Calculated properties

Q: What does DFT (r2SCAN) give for a sheet of rhombohedral CrCl3 in R-3 (1 layer)?
A: The ionization energy is 7.42 eV.

Q: What does PBE+D3 give for a neutral In antisite on the Te site (next to 3 In) in Ga1 In3 Se2 Te2 in P3m1 (32-atom cell, from the pure elements) (remark: doubtful: it includes the strain energy of another functional's geometry)?
A: The formation energy is 1.62 eV.

Task: estimate the PBE+D3(BJ) result for a sheet of NbS2 in R-3m (3 layers).
Answer: density of states within about 0.2 eV of the Fermi level 0.576 states/eV per atom

Task: estimate the DFT-PBEsol result for the (010) surface of Al1 As1 In2 P2 in Cm (6.2 Å film).
Answer: calculated band gap 0.48 eV

Q: What does PBEsol+D3(BJ) give for the (100) surface of Al1 Ga2 P3 in I-4m2 (5.8 Å film)?
A: The ionization energy is 5.51 eV.

Task: estimate the r2SCAN+SOC result for Hf1 N6 Nb4 Ta1 in Pm.
Answer: density of states within about 0.4 eV of the Fermi level 0.272 states/eV per atom

Task: estimate the DFT (LDA) result for the (010) surface of N2 O1 Ti2 in Cmc21 (9.0 Å film).
Answer: ionization energy 4.93 eV

Task: estimate the rev-vdW-DF2 result for a sheet of As1 S6 Ta1 V2 in Cm (2 layers) (remark: doubtful).
Answer: work function 3.72 eV